First-principles data

CsCu2BiCl6 (R-3) by RS-DDH -> calculated energy band gap 4.59 eV
Ir4Ni2AlIn5 (I4/mmm, No. 139) by vdW-DF-cx -> average volume per atom 15.9 A^3/atom
MoIr2Cu (P4/mmm) by HSE06 -> bulk modulus 272 GPa
Sc3Cu2 (I4/mmm, No. 139), at 4 GPa by MACE-MPA-0 (machine-learned potential) (remark: without LO-TO splitting) -> ω_max(Γ) 206 1/cm
TiOsTe (F-43m, No. 216) by r²SCAN+rVV10 -> average volume per atom 19.2 A^3/atom
Pb7Se5Te2 (R-3m, No. 166) by r2SCAN -> lattice constant a 4.441 Å, unit-cell edge length c 76.09 Å, crystallographic density D_x 8.053 g/cm³, mean NN distance 3.128 Å
Sr4SnSi2GeO12 (P1, No. 1) by PBEsol -> electron effective mass m* 0.56 m₀
Rh3Sn (Pm-3m, No. 221) by PBEsol -> Debye temperature from elastic constants 332.5 K
ZrMoS4 (Cm, No. 8) by LDA -> enthalpy of formation -1.39 eV atom⁻¹
Nb3Te4 (P6_3/m, No. 176) by HSE06 -> DOS near E_F (about ±0.4 eV) 0.291 states/eV per atom
Rb2Ca2SbBi (P4mm, No. 99) by rev-vdW-DF2 -> average volume per atom 42.0 A^3/atom
TiSi5C6 (P3m1, No. 156) by PBEsol+SOC -> electron effective mass m* 1.37 m₀
ScAl5N6 (P3m1, No. 156) by PET-OMAD-S (machine-learned potential) -> G_VRH 89.34 GPa, modulus of elasticity (Hill average) 230.4 GPa, elastic modulus C11 324.9 GPa, elastic modulus C12 122.2 GPa, elastic modulus C13 111.2 GPa, elastic modulus C33 302.7 GPa
Ta3Mo3Al2C4 (P-3m1, No. 164) by PET-OMat-S (machine-learned potential) -> G_VRH 114.8 GPa, modulus of elasticity (Hill average) 290.8 GPa, elastic modulus C11 353.1 GPa, elastic modulus C12 114.2 GPa, elastic modulus C13 153.3 GPa, elastic modulus C33 317.3 GPa
CdZn7O8 (P3m1) by r2SCAN -> lattice constant a 3.265 Å, unit-cell edge length c 21.32 Å, crystallographic density D_x 5.891 g/cm³, mean NN distance 1.979 Å
Mg7Se6Te (R3m, No. 160) by HSE06 -> average volume per atom 27.4 A^3/atom